Simulation summary

crystal	method	average DOS within approximately ±0.2 eV of the Fermi level [states/eV per atom]	average electron speed at the Fermi level [10⁵ m/s]	spin polarization near the Fermi level [%]	maximum local spin moment [μ_B]
B2 TiCo	MGGAC	0.606	4.034	70.28	1.445